DFT results

Within GGA-PBEsol, NbSiSb (P4/nmm, tetragonal) is found to have a C33 of 275.8 GPa, a C44 of 114.6 GPa, an unscreened plasma energy averaged over polarisation directions of 2.407 eV, an unscreened plasma energy in the basal plane of 2.394 eV, a ħω_p,c of 2.432 eV and a product of resistivity and electron mean free path, averaged over directions of 43.80 10⁻¹⁶ Ω m².

Within GGA-PBEsol, Ir2CuAl4 (R-3m, rhombohedral) is found to have a C33 of 269.7 GPa, a C44 of 59.96 GPa, a νH of 0.313, a longitudinal sound velocity vl (polycrystalline) of 5.438 km s⁻¹, a transverse elastic wave velocity in the polycrystal of 2.838 km s⁻¹ and a Debye temperature derived from elastic moduli of 387.2 K.

Ti4InC2As (P-6m2) was studied in GGA-PBEsol, where its C33 equals 272.8 GPa, its C44 equals 112.9 GPa, its νH equals 0.273, its longitudinal sound velocity vl (polycrystalline) equals 6.601 km s⁻¹, its transverse elastic wave velocity in the polycrystal equals 3.691 km s⁻¹ and its Debye temperature derived from elastic moduli equals 509.8 K.

Within DFT-LDA, Ga2AlBN4 (P-42m, tetragonal) is found to have a C33 of 354.4 GPa, a C44 of 189.9 GPa, a νH of 0.260, a Vickers hardness (empirical model) of 21.36 GPa, a longitudinal sound velocity vl (polycrystalline) of 9.274 km s⁻¹ and a transverse elastic wave velocity in the polycrystal of 5.283 km s⁻¹.

Within r2SCAN meta-GGA, Ag4TeSe5 (I4/m, tetragonal) is found to have a C33 of 140.8 GPa, a C44 of 17.47 GPa, a νH of 0.349, a longitudinal sound velocity vl (polycrystalline) of 3.714 km s⁻¹, a transverse elastic wave velocity in the polycrystal of 1.788 km s⁻¹ and a Debye temperature derived from elastic moduli of 214.1 K.

Within HSEsol, BaRhGeSi2 (I4mm, tetragonal) is found to have a C33 of 155.5 GPa, a C44 of 55.23 GPa, a νH of 0.313, a longitudinal sound velocity vl (polycrystalline) of 5.005 km s⁻¹, a transverse elastic wave velocity in the polycrystal of 2.609 km s⁻¹ and a Debye temperature derived from elastic moduli of 324.6 K.

Ga3AlAsSb3 (P3m1, trigonal) was studied in HSE12s, where its C33 equals 132.2 GPa, its C44 equals 30.17 GPa, its νH equals 0.241, its Vickers hardness (empirical model) equals 5.510 GPa, its longitudinal sound velocity vl (polycrystalline) equals 4.576 km s⁻¹ and its transverse elastic wave velocity in the polycrystal equals 2.673 km s⁻¹.

Within GGA-PBEsol, Cd3HgS2Se2 (R3m, rhombohedral) is found to have a C33 of 88.28 GPa, a C44 of 13.57 GPa, a νH of 0.369, a longitudinal sound velocity vl (polycrystalline) of 3.607 km s⁻¹, a transverse elastic wave velocity in the polycrystal of 1.643 km s⁻¹ and a Debye temperature derived from elastic moduli of 184.8 K.

Within HSE06 hybrid DFT, WNi6Sn (P4/mmm, tetragonal) is found to have a C33 of 275.3 GPa, a C44 of 25.12 GPa, a νH of 0.387, a longitudinal sound velocity vl (polycrystalline) of 4.954 km s⁻¹, a transverse elastic wave velocity in the polycrystal of 2.124 km s⁻¹ and a Debye temperature derived from elastic moduli of 311.4 K.

TiTaSb (I4/mmm, tetragonal) was studied in HSE03, where its C33 equals 293.2 GPa, its C44 equals 35.77 GPa and its νH equals 0.362.

Within GGA-PBEsol, CaRhGe3 (I4mm, tetragonal) is found to have a C33 of 149.3 GPa, a C44 of 30.50 GPa, an unscreened plasma energy averaged over polarisation directions of 4.319 eV, an unscreened plasma energy in the basal plane of 4.035 eV, a ħω_p,c of 4.838 eV and a product of resistivity and electron mean free path, averaged over directions of 17.50 10⁻¹⁶ Ω m².

SrCaIr2Si2 (P4mm, tetragonal) was studied in GGA-PBEsol, where its C33 equals 31.20 GPa, its C44 equals 39.73 GPa, its unscreened plasma energy averaged over polarisation directions equals 3.691 eV, its unscreened plasma energy in the basal plane equals 3.374 eV, its ħω_p,c equals 4.254 eV and its product of resistivity and electron mean free path, averaged over directions equals 15.73 10⁻¹⁶ Ω m².